Calculated properties

3C-GaP, S_P-Mg_Ga, charge state 0
functional: DFT-r2SCAN
remark: such values missed their lab check, which had only other elements; one k-point can split like atoms by about 0.3 eV
initial-state Ga 2p binding-energy shift from the perfect crystal (mean over 3 atoms 3.0 Å from the defect's centre): 0.50 eV
initial-state P 2p binding-energy shift from the perfect crystal (mean over 3 atoms 3.1 Å from the defect's centre): -0.64 eV
initial-state P 2p binding-energy shift from the perfect crystal (mean over 5 atoms 4.0 Å from the defect's centre): 0.10 eV
initial-state P 2p binding-energy shift from the perfect crystal (mean over 3 atoms 4.8 Å from the defect's centre): 0.12 eV
initial-state Ga 2p binding-energy shift from the perfect crystal (mean over 2 atoms 5.0 Å from the defect's centre): -0.13 eV

zinc-blende GaAs (space group F-43m), Se on As's site, charge +1
functional: DFT-r2SCAN
remark: such values missed their lab check, which had only other elements; one k-point can split like atoms by about 0.3 eV
initial-state Ga 2p binding-energy shift from the perfect crystal (mean over 4 atoms 2.6 Å from the defect's centre): 0.61 eV

wurtzite GaN (space group P63mc), As on N's site next to Ca on Ga's site, charge +3
functional: DFT-r2SCAN
remark: such values missed their lab check, which had only other elements
initial-state Ga 2p binding-energy shift from the perfect crystal (one atom 3.6 Å from the defect's centre, the lower in value of 2 sorts there): 1.76 eV
initial-state Ga 2p binding-energy shift from the perfect crystal (one atom 3.6 Å from the defect's centre, the higher in value of 2 sorts there): 2.43 eV